Simulation summary

InRh3Mg2(010) (space group Cmmm, no. 65), d_slab = 13.2 Å
functional: LDA
theoretical band gap: 0.00 eV

Mn4Sc4SiGe3 (space group Pm, no. 6)
functional: MACE-MPA-0 (machine-learned potential)
remark: not the ground state
shear modulus (Hill average): 54.05 GPa
Young's modulus (Hill average): 134.6 GPa
highest zone-centre vibration of the computed cell: 320.8 cm⁻¹
energy of mixing from ScMnSi and ScMnGe in the Pnma structure: 0.329 meV/atom
Poisson's ratio (Hill average): 0.245
longitudinal speed of sound in a polycrystal: 5.444 km/s

Ta5Pt (space group Cmmm), (010) surface, 13.5 Å film
functional: rMS-RPBEl
remark: doubtful: it includes the strain energy of another functional's geometry
surface energy: 2.94 J/m²

Al7Ni4Co3 (space group Pm, no. 6), C(i)[0], 28-atom supercell
functional: PBEsol
density of states within about 0.4 eV of the Fermi level: 0.489 states/eV per atom

KGeF3, (100) film, about 14 Å thick, orientation given in the ordered crystal's axes, with rubidium in place of the outermost potassium
functional: HSE06
electron affinity: 1.01 eV

BiScO3(100) (space group Pnma, no. 62), d_slab = 5.8 Å
functional: PBEsol
electron affinity: 3.02 eV

Al2InN3 (space group Imm2, no. 44)
functional: HSE06
energy of formation: -0.93 eV per atom

ZnSrBa2, (110) film, about 8 Å thick, with calcium in place of the outermost barium
functional: PBEsol
mean distance to the nearest neighbour: 3.406 Å
height between the outermost atoms: 5.445 Å
distance from a replaced site to the nearest atom of the rest of the film: 3.165 Å

SnHf4S7Se3 (space group P3m1, no. 156), v(Se)[0] (site 2 of 3), 45-atom supercell
functional: r2SCAN+D3(BJ)
mean outward shift of the defect site's first shell of neighbours: 0.350 Å
largest shift of a host atom: 0.367 Å

BiSc2SbTe6 (space group Pm, no. 6), sheet, 2-layer
functional: r2SCAN+D3(BJ)
remark: doubtful
electron affinity: 5.89 eV

AlMo4Nb5 (space group P4/mmm, no. 123), H(i)[0], 40-atom supercell, elemental reference states
functional: HSE06
remark: doubtful: it includes the strain energy of another functional's geometry
defect formation energy: -0.28 eV

Co2FeGe2 (space group Pmma, no. 51), Rh(Co) (11-fold site), 1 of 12 replaced
functional: PBEsol
remark: doubtful: it relaxed to a cell whose proportions differ from the given one's by over 8%
substitution energy: 0.02 eV

InMgCa(100) (space group P4/nmm, no. 129), d_slab = 17.8 Å
functional: HISS
remark: doubtful: it includes the strain energy of another functional's geometry
surface energy: 0.77 J/m²

Cd3Zn2S5 (space group C2), (100) surface, 13.4 Å film
functional: HSE06
electron affinity: 4.58 eV

Zn3CuPt(001) (space group C2/c, no. 15), d_slab = 8.7 Å
functional: HISS
theoretical band gap: 0.00 eV

NiIr(001) (space group I4_1/amd, no. 141), d_slab = 11.2 Å
functional: PBEsol
work function: 5.45 eV